Task: estimate the r2SCAN result for PbAs2O6 [P-31m].
Answer: heat of formation -1.45 eV atom⁻¹

Task: estimate the vdW-DF-C09 result for HfZrN2 [P-3m1].
Answer: electronic DOS in a window of about ±0.4 eV centered on the Fermi energy 0.260 states/eV per atom

Q: What does r2SCAN give for the (11-20) surface of AlBN2 [P3m1] (7.1 Å film)?
A: The ⟨dNN⟩ is 1.589 Å, the height difference between the highest and lowest nuclei in the film is 5.970 Å and the shortest interatomic distance d_min is 1.433 Å.

Q: What does rev-vdW-DF2 give for a free-standing 2D crystal of Pt2SSe3 [P2/m] (2L)?
A: The ionisation energy is 5.25 eV.

Q: What does PBE+D3(BJ) give for a free-standing 2D crystal of CuSnO2 [P4mm] (3L) (remark: doubtful)?
A: The cleavage energy Ecl is 0.40 J/m².

Q: What does PBE+D3 give for the (001) facet of MgO [Fm-3m] (thickness t = 16.8 Å)?
A: The ionisation energy is 5.09 eV.
When MgO (Fm-3m) is measured, the ionisation energy is 6.7 eV (MIES).

Q: What does PBE+D3(BJ) give for neutral Mo_V (site 2 of 2) in V2WMoS8 [Pmm2] (24 atoms/cell) (remark: doubtful)?
A: The electronic DOS in a window of about ±0.4 eV centered on the Fermi energy is 0.366 states/eV per atom.

Task: estimate the SevenNet-0 (machine-learned potential) result for Y3ScHfZrO10 [Cm].
Answer: transverse sound velocity vt of the polycrystalline aggregate 3.116 km s⁻¹ and Debye temperature derived from elastic moduli 418.8 K

Task: estimate the PBEsol result for neutral Zr_Ta in Zr2TaC3 [P-3m1] (24-atom supercell, elemental reference states).
Answer: defect formation enthalpy ΔHf -0.44 eV

Task: estimate the PBE result for Li6VBr2Cl6 [Fm-3m].
Answer: maximum spin magnetic moment on a single atom 2.537 Bohr magnetons

Task: estimate the PW91 result for the (001) facet of NaCl-type InAs (thickness t = 8.5 Å).
Answer: electronic DOS in a window of about ±0.2 eV centered on the Fermi energy 0.678 states/eV per atom

Task: estimate the PW91 result for neutral Se_As (6-fold site) in a sheet of As2Se3 (supercell size: 30 atoms, chemical potential limit: Se-rich) (remark: doubtful: it includes the strain energy of another functional's geometry).
Answer: defect formation enthalpy ΔHf 1.18 eV

Task: estimate the PBE result for the (100) facet of HfTiO4 [C2/m] (thickness t = 15.0 Å) (remark: doubtful: it includes the strain energy of another functional's geometry).
Answer: specific surface energy 1.13 J/m²

Task: estimate the LDA result for SnPbSeTe [I-4m2].
Answer: crystal density 7.649 g cm⁻³, ⟨dNN⟩ 3.032 Å, lattice parameter a 6.142 Å, lattice constant c 12.26 Å, mean Pb–neighbor distance (6 nearest neighbors) 3.084 Å and mean Sn–neighbor distance (6 nearest neighbors) 3.054 Å

Task: estimate the r2SCAN+D3(BJ) result for a free-standing 2D crystal of H4CdZnO4 [P2/m] (1-layer slab).
Answer: thickness d from the bottommost to the topmost atom 4.107 Å, lattice parameter a 3.312 Å and b-axis length 5.828 Å

Q: What does PET-OMat-S (machine-learned potential) give for Si2CGe [P3m1]?
A: The atomic volume is 16.1 Å3/atom.

Q: What does PBE give for Br_Se (site 1 of 2) in Ge2SSe3 [C2] (+2% (100) epitaxial strain ({001} in tetragonal indexing), dopant fraction 1/18)?
A: The substitution energy E_sub is 0.47 eV.

Task: estimate the PBE result for the (100) surface of rutile VO2 [P42/mnm] (11.5 Å film).
Answer: WF 5.80 eV
In the lab, VO2 (P21/c) shows a work function of 4.81 eV.

Q: What does PBE give for Lu2TaNbO8 [P2] (remark: doubtful)?
A: The CBM effective mass is 2.53 mₑ.

Task: estimate the MACE-MPA-0 (machine-learned potential) result for Si3Ge [P-4m2].
Answer: atomic volume 21.1 Å3/atom

Q: What does r2SCAN give for HfTi7Si8 [Pm]?
A: The electronic DOS in a window of about ±0.4 eV centered on the Fermi energy is 0.363 states/eV per atom.

Task: estimate the PBE result for FeCo8S8 [Fm-3m] (remark: doubtful: it includes the strain energy of another functional's geometry).
Answer: heat of formation -0.45 eV atom⁻¹

Task: estimate the PBE result for the (010) facet of BaSeO3 [P2_1/m] (thickness t = 11.3 Å).
Answer: CBM depth below vacuum 2.60 eV

Task: estimate the HSE06@PBE result for the (100) facet of Te8S [C2] (thickness t = 7.4 Å).
Answer: calculated E_gap 1.25 eV

Q: What does r2SCAN+D3(BJ) give for SnPtS2Se2 [Imm2]?
A: The polycrystalline shear modulus in the Voigt-Reuss-Hill approximation is 29.91 GPa, the E_VRH is 74.15 GPa and the Poisson's ratio (Hill) is 0.240.

Task: estimate the PBE+D3(BJ) result for a vanadium substitutional on Mo in WMoS4 [P-6m2] (dopant: V, 11.1%).
Answer: lattice parameter a 3.155 Å, lattice constant c 12.01 Å, mean dopant–neighbour distance over the 6 closest atoms 2.345 Å and ΔV_atom/V_atom -0.676 %

Task: estimate the r2SCAN+rVV10 result for Hf2CSn MAX phase.
Answer: electronic DOS in a window of about ±0.4 eV centered on the Fermi energy 0.328 states/eV per atom

Q: What does revPBE give for a free-standing 2D crystal of Ga6Se3Te2S (remark: doubtful)?
A: The ionisation energy is 5.47 eV.

Task: estimate the PBE+D3(BJ) result for a free-standing 2D crystal of HfSSe [P3m1] (3L).
Answer: calculated E_gap 0.60 eV

Task: estimate the PW91 result for the (111) facet of antifluorite Mg2Ge (thickness t = 7.3 Å) (remark: doubtful: it includes the strain energy of another functional's geometry).
Answer: specific surface energy 0.57 J/m²

Q: What does r2SCAN give for neutral Cu_i in Ca3PI3 [I4_132] (28-atom supercell, elemental reference states)?
A: The defect formation enthalpy ΔHf is 2.34 eV.

Task: estimate the PW91 result for ScInGaAlS6 [R3].
Answer: mh* (harmonic average over directions) 1.217 mₑ